DFT results

1. Zn6Te2S3Se in Pmm2: PET-OMAD-S (machine-learned potential) bulk modulus 63 GPa
2. Fe2PtPd in Pmmm: PET-OMat-S (machine-learned potential) bulk modulus 43 GPa